First-principles data

* ilmenite-type zinc tin trioxide, temperature: 300: hybrid DFT (HSE06) lattice part of the thermal conductivity parallel to c at 300 K (Boltzmann transport theory, HSE06 hybrid DFT) 4.96 W m-1 K-1, HSE06 gain in phonon thermal conductivity at 300 K on removing isotope scattering 1.04 %
* Hf3SiO8 (space group #121): DD-r2SCANH with spin-orbit coupling calculated bandgap energy 7.3 eV
* In2MgSe2S2 (space group #166): r2SCAN+rVV10 enthalpy of formation -1.0 eV atom⁻¹
* HfSr6O8 (space group #225): Boltzmann equation in r2SCAN fraction of the phonon thermal conductivity carried by interband tunneling at 300 K (r2SCAN BTE) 6.78 %, anisotropy factor κ_lat(max)/κ_lat(min) at T = 300 K from the BTE with the r2SCAN meta-GGA 1.00, worst-direction phonon thermal conductivity kph at 300 K (Boltzmann transport, r2SCAN) 4.83 W m-1 K-1, mean relative phonon linewidth at 300 K (BTE, r2SCAN) 2.75 %, directionally averaged lattice contribution to the thermal conductivity at 300 K (DFT, r2SCAN) 4.83 W m-1 K-1